First-principles data

Task: estimate the HSE06 on r2SCAN geometries result for an O atom (neighbours Ga at 1.89 Å (which has 4 O), Zn at 1.96 Å (4 O), Zn at 2.04 Å (4 O), Zn at 2.09 Å (5 O); 2.46 Å from the defect) at an O vacancy (charge +2; the missing O was bonded to 1 In and 3 Zn; nearest metals Zn at 2.0 Å, Zn at 2.3 Å, In at 2.4 Å, Zn at 2.6 Å and Zn at 3.3 Å) in amorphous In-Ga-Zn-O (In:Ga:Zn = 1:1:4) (remark: such values missed their lab check; a learned potential made the glass; the sign means little, as η is near 1).
Answer: ¹⁷O NMR quadrupolar coupling parameter C_Q -3.06 MHz and EFG tensor asymmetry 0.82

Q: What does LAK on r2SCAN geometries give for an O atom (bonded to 2 In, 1 Ga and 1 Zn; 3.33 Å from the defect) at an O vacancy holding one H (charge -1; as H on metal; the missing O was bonded to 3 In and 1 Zn; nearest metals Ga at 1.6 Å, In at 1.7 Å, In at 2.4 Å, Zn at 3.0 Å and In at 3.6 Å) in amorphous In-Ga-Zn-O (In:Ga:Zn = 2:1:1) (remark: such values missed their lab check; a learned potential made the glass; metals trap two of the electrons, and in HSE06 such forms are almost never as stable as charge +1)?
A: The ¹⁷O NMR quadrupolar coupling parameter C_Q is 1.31 MHz.

Q: What does HSE06 on r2SCAN geometries give for an O atom (bonded to 1 Ga and 2 Zn; 3.18 Å from the defect) at an O vacancy (charge 0; the missing O was bonded to 1 In, 1 Ga and 2 Zn; nearest metals Zn at 1.6 Å, In at 1.9 Å, Zn at 2.3 Å, Ga at 2.5 Å and Zn at 3.2 Å) in amorphous In-Ga-Zn-O (In:Ga:Zn = 1:1:2) (remark: such values missed their lab check; a learned potential made the glass; it may ionize in a larger cell; includes a lasting rearrangement of the glass)?
A: The ¹⁷O NMR quadrupolar coupling parameter C_Q is 6.07 MHz.

Task: estimate the LAK on r2SCAN geometries result for an O atom (bonded to 1 In and 3 Zn; 3.43 Å from the defect) at an O vacancy (charge 0; the missing O was bonded to 3 In and 1 Zn; nearest metals In at 2.0 Å, In at 2.0 Å, In at 2.7 Å, Zn at 2.7 Å and Zn at 2.9 Å) in amorphous InZnO_x (In/Zn = 1/3) (remark: such values missed their lab check; a learned potential made the glass; it may ionize in a larger cell).
Answer: ¹⁷O NMR quadrupolar coupling parameter C_Q 3.76 MHz

Task: estimate the DFT (r2SCAN) result for an O atom (bonded to 3 In; 3.82 Å from the defect) at an O vacancy holding two H (charge 0; as two H on metals; the missing O was bonded to 2 In, 1 Ga and 1 Zn; nearest metals Ga at 1.8 Å, In at 2.2 Å, In at 2.3 Å, Zn at 2.3 Å and In at 3.6 Å) in amorphous InGaZnO4 (cooled at 270 K/ps) (remark: such values missed their lab check; a learned potential made the glass; the sign means little, as η is near 1).
Answer: ¹⁷O NMR quadrupolar coupling parameter C_Q -3.99 MHz and EFG tensor asymmetry 0.92

Q: What does LAK on r2SCAN geometries give for an O atom (bonded to 3 Ga; 2.79 Å from the defect) at an O vacancy (charge +2; the missing O was bonded to 3 Ga; nearest metals Ga at 2.6 Å, Ga at 2.8 Å, Ga at 2.8 Å, Ga at 3.0 Å and Ga at 3.2 Å) in am-Ga2O3 (remark: such values missed their lab check; a learned potential made the glass)?
A: The ¹⁷O NMR quadrupolar coupling parameter C_Q is 5.09 MHz.

Q: What does DFT (r2SCAN) give for an O atom (bonded to 4 In; to 3 In without the defect; 3.36 Å from the defect) at interstitial H (charge -1; as a hydroxyl; nearest metals In at 2.5 Å, Zn at 2.6 Å, In at 2.7 Å, In at 2.9 Å and In at 2.9 Å) in amorphous InZnO_x (In/Zn = 2/1) (remark: such values missed their lab check; a learned potential made the glass; it may ionize in a larger cell; metals trap two of the electrons, and in HSE06 such forms are almost never as stable as charge +1; includes a lasting rearrangement of the glass)?
A: The ¹⁷O NMR quadrupolar coupling parameter C_Q is -3.07 MHz and the EFG tensor asymmetry is 0.58.

Q: What does DFT (r2SCAN) give for an O atom (bonded to 1 In and 2 Ga; 3.96 Å from the defect) at interstitial H (charge -1; as H on metal; nearest metals In at 1.9 Å, In at 1.9 Å, Ga at 2.7 Å, Ga at 2.8 Å and Ga at 3.3 Å) in amorphous InGaO_x (In/Ga = 1/2) (remark: such values missed their lab check; a learned potential made the glass; usually not the lowest form at this charge)?
A: The ¹⁷O NMR quadrupolar coupling parameter C_Q is 5.00 MHz and the EFG tensor asymmetry is 0.78.

Q: What does HSE06 on r2SCAN geometries give for an O atom (bonded to 1 In, 1 Ga and 1 Zn; 3.50 Å from the defect) at an O vacancy (charge 0; the missing O was bonded to 2 In and 2 Zn; nearest metals In at 2.0 Å, In at 2.2 Å, Zn at 2.6 Å, Zn at 3.1 Å and In at 3.7 Å) in amorphous In-Ga-Zn-O (In:Ga:Zn = 2:1:2) (remark: such values missed their lab check; a learned potential made the glass; it may ionize in a larger cell)?
A: The ¹⁷O NMR quadrupolar coupling parameter C_Q is 4.30 MHz.

Q: What does LAK on r2SCAN geometries give for an O atom (bonded to 1 In, 1 Ga and 1 Zn; 3.87 Å from the defect) at an O vacancy holding one H (charge +1; as H on metal; the missing O was bonded to 2 In and 2 Zn; nearest metals Zn at 1.8 Å, Zn at 1.9 Å, In at 2.0 Å, In at 2.6 Å and In at 3.7 Å) in amorphous In-Ga-Zn oxide (In:Ga:Zn = 4:2:3) (remark: such values missed their lab check; a learned potential made the glass; the sign means little, as η is near 1)?
A: The ¹⁷O NMR quadrupolar coupling parameter C_Q is -4.01 MHz.

Task: estimate the HSE06 on r2SCAN geometries result for an O atom (bonded to 1 In, 1 Ga and 1 Zn; 3.64 Å from the defect) at an O vacancy (charge 0; the missing O was bonded to 1 Ga and 2 Zn; nearest metals Zn at 1.6 Å, Ga at 1.6 Å, Zn at 2.2 Å, Zn at 2.6 Å and Ga at 3.3 Å) in amorphous In-Ga-Zn-O (In:Ga:Zn = 1:3:6) (remark: such values missed their lab check; a learned potential made the glass).
Answer: ¹⁷O NMR quadrupolar coupling parameter C_Q 5.22 MHz

Q: What does LAK on r2SCAN geometries give for an O atom (neighbours Ga at 1.95 Å (which has 5 O), Zn at 1.99 Å (4 O), In at 2.13 Å (6 O); 3.48 Å from the defect) at an O vacancy (charge 0; the missing O was bonded to 1 In and 2 Ga; nearest metals In at 1.4 Å, Ga at 2.0 Å, Ga at 2.5 Å, Zn at 3.5 Å and Ga at 3.5 Å) in amorphous In-Ga-Zn-O (In:Ga:Zn = 2:3:1) (remark: such values missed their lab check; a learned potential made the glass)?
A: The ¹⁷O NMR quadrupolar coupling parameter C_Q is -2.80 MHz and the EFG tensor asymmetry is 0.30.